Computed values

[HSE06+D3] Cd2SBr2 [R-3m]: calculated least direct gap = 3.11 eV, density = 5.70 g/cm³, energy above competing phases = 24 meV/atom
[r2SCAN] K3AuS (potassium gold sulfide) [No. 221]: volume = 42.5 Å³ per atom
[HSE06] NaVMoO6 (sodium vanadium molybdenum oxide) [No. 2]: calculated band gap = 4.40 eV
[HSE06] AsBO3Zn3 [No. 161]: calculated least direct gap = 2.58 eV
[r2SCAN] LiScSe2 (lithium scandium selenide) [No. 141]: net moment = 0.00 μB per atom
[r2SCAN] Th-Zr-Pt compound ThZrPt [No. 216]: net moment = 0.00 μB per atom
[PBE, from the optical spectrum] Ac-Pt compound AcPt2 [No. 191], wavelength: 633, thickness: 10: plasma energy of the free electrons = 3.62 eV
[r²SCAN+U] CrVO4 (chromium vanadate) [No. 65]: largest atomic moment = 2.22 μB, magnetisation = 0.60 T, size of the spin polarisation at Fermi level = 100 %, lead of parallel spins over the best other order = 17 meV per magnetic atom [experiment: CrVO4 (CrVO4 type, Cmcm): ordered moment = 2.1 μB (for Cr, neutron diffraction)]
[HSE06] F4Hf3O4 [No. 65]: calculated least direct gap = 6.18 eV, calculated band gap with spin-orbit coupling = 5.88 eV, density = 7.50 g/cm³, energy above competing phases = 1 meV/atom
[PBEsol] AsCuHfSi [No. 129]: resistivity at 300 K of a square wire 8 nm wide = 44.9 μΩ cm
[PBEsol] AlH3La2Si [No. 6]: phonon-limited resistivity at 300 K along the best direction = 21.49 μΩ cm, ratio of the highest to the lowest resistivity by direction = 1.74, phonon-limited resistivity at 77 K by Ziman's formula = 2.40 μΩ cm, rise of the phonon-limited resistivity with temperature at 300 K = 0.448 % per K, Drude lifetime of the electrons at 300 K = 20.4 fs, plasma energy in PBEsol = 2.93 eV
[r²SCAN+rVV10] AlSnTe (aluminum tin telluride) [No. 166]: calculated Kane energy of the transition across the least direct gap = 0.32 eV, calculated height of the onset of absorption above the band gap = 0.94 eV